compound; space group; system; method; remark; result
Hf2Br3Cl3; Cm, monoclinic; +2% (001) biaxial strain, out-of-plane dimension fixed; PBE+D3(BJ); -; "mean nearest-neighbour (NN) spacing 2.546 Å; min. Cl–1NN distance 2.467 Å; longest Cl–neighbour distance in the first coordination sphere 2.571 Å"
Sr2MgReO6; Fm-3m, cubic; strained +6.75% in shear between [001] and [110]; DFT-PBE; -; "mean nearest-neighbour (NN) spacing 2.098 Å; min. Re–1NN distance 1.923 Å; longest Re–neighbour distance in the first coordination sphere 1.924 Å"
Ta4ReS10; -; sheet; DFT-PBE; -; "mean nearest-neighbour (NN) spacing 2.448 Å; vertical height h between the lowest and highest atoms 3.139 Å; lattice parameter a 3.302 Å; length of lattice vector b 28.53 Å; average distance from the Re site to its 6 nearest neighbors 2.413 Å"
Ti3TaCo12; R-3m; +2.4% biaxial strain in the (0001) plane, other dimensions held; DFT (LDA); -; "mean nearest-neighbour (NN) spacing 2.488 Å; min. Ti–1NN distance 2.477 Å; longest Ti–neighbour distance in the first coordination sphere 2.538 Å"
SrCaZrTiO6; P4/n, tetragonal; +2.4% axial strain along [110] at fixed cross-section; DFT-PBE; -; "mean nearest-neighbour (NN) spacing 2.108 Å; min. Sr–1NN distance 2.614 Å; longest Sr–neighbour distance in the first coordination sphere 2.845 Å"
HfTiSi2; Pmc21; +4.5% biaxial strain in the (001) plane, other dimensions held; DFT (LDA); -; "mean nearest-neighbour (NN) spacing 2.591 Å; min. Hf–1NN distance 2.692 Å; longest Hf–neighbour distance in the first coordination sphere 2.953 Å"
HfSnSe2Te2; Pm, monoclinic; +2.4% (100) biaxial strain, out-of-plane dimension fixed; r2SCAN+D3(BJ); -; "mean nearest-neighbour (NN) spacing 2.751 Å; min. Te–1NN distance 2.920 Å; longest Te–neighbour distance in the first coordination sphere 2.975 Å"
GaAlNSb; Pmc21; on the lattice of GaAlNAs; DFT-PBE; -; "mean nearest-neighbour (NN) spacing 2.076 Å; average distance from the Sb site to its 4 nearest neighbors 2.563 Å"
Mo3Cr3Ga2; R32, rhombohedral; constrained to the Mo3Cr3Si2 lattice; DFT-PBEsol; -; "mean nearest-neighbour (NN) spacing 2.400 Å; average distance from the Ga site to its 12 nearest neighbors 2.619 Å"
Li3Pb; Fm-3m, cubic; constrained to the Li3Ge lattice; DFT-PBEsol; doubtful; "mean nearest-neighbour (NN) spacing 2.667 Å; average distance from the Pb site to its 8 nearest neighbors 2.667 Å"
GaCdInO4; R3m, rhombohedral; constrained to the ScCdInO4 lattice; DFT-r2SCAN; -; "mean nearest-neighbour (NN) spacing 2.091 Å; average distance from the Ga site to its 5 nearest neighbors 1.993 Å"
low quartz (SiO2); -; -3% (0001) biaxial strain, out-of-plane dimension fixed; DFT-PBE; -; "mean nearest-neighbour (NN) spacing 1.623 Å; min. Si–1NN distance 1.623 Å; longest Si–neighbour distance in the first coordination sphere 1.629 Å"